The (1 0 1) facet of Pd6Se (Pnma, orthorhombic) was studied in r²SCAN, where its work function φ equals 4.89 eV. Within r²SCAN, Ti6Sc30N37 (P1, triclinic) (NSP calculation) is found to have a mass density of 4.44 g/cm^3, an E_coh of 6.52 eV per atom and a DOS at the Fermi level of 0.11 per eV per atom.